First-principles data

The (010) surface of Mg5ZnO6 (Cmmm) (12.7 Å film) was studied in DFT-LDA, where its calculated minimum vertical band gap equals 3.485 eV. ordered Mg0.25Cd0.25Zn0.5Te (Cm, #8) was studied in PBE+D3(BJ), where its directionally averaged hole effective mass (harmonic mean) equals 0.206 m0.